compound; space group; system; functional; remark; result
rock-salt tin monoselenide; Fm-3m; W_Sn, substituted fraction x = 1/16; MACE-MPA-0 (machine-learned potential); -; ΔE_sub 2.44 eV
Mn3Cr3Fe5Si5; R3m; -; r2SCAN meta-GGA; doubtful; magnetization M 0.19 μB per atom
In2HgTe2; P-1; Cd substituting for In (next to 2 Hg and 4 Te), 1 in 12; DFT-LDA; doubtful: it includes the strain energy of another functional's geometry; ΔE_sub 0.31 eV
tetragonal barium silver gallium germanide BaAgGaGe2; I-4m2; (1 0 0) surface, slab thickness = 9.2 Å; HSE06 hybrid DFT; doubtful: it includes the strain energy of another functional's geometry; E_surf 0.64 J/m²
hexagonal Zr6CoGa2 intermetallic; P-62m; Ta_Zr (14-fold site), x_Ta = 16.7%; PBEsol+DMFT; -; "largest lasting magnetic moment of any d shell in the paramagnetic regime 0.077 μB; max. instantaneous d moment 1.445 μB"
C11b Ti2Pd; -; Mn_Pd, substituted fraction x = 1/9; OFR2; doubtful: it includes the strain energy of another functional's geometry; ΔE_sub 1.09 eV
tetragonal ordered PbSe0.75Te0.25; P4/mmm; (1 1 0) surface, slab thickness = 15.5 Å; PET-MAD-S 1.6 (machine-learned potential); -; E_surf 0.22 J/m²
cubic Ta3Ru intermetallic; Fm-3m; (1 1 0) surface, slab thickness = 4.5 Å; HSE06 hybrid DFT; -; calculated bandgap energy 0.00 eV